First-principles data

[SG4] Pd3TeSe3 (Cm) (remark: doubtful: it includes the strain energy of another functional's geometry): mixing energy relative to Pd3Te4 and Pd3Se4 in the C2/m structure = 10.99 meV per atom
[r²SCAN+SOC] Pd3Te2Se2 (Cm) (remark: doubtful: it includes the strain energy of another functional's geometry): mixing energy relative to Pd3Te4 and Pd3Se4 in the C2/m structure = 8.342 meV per atom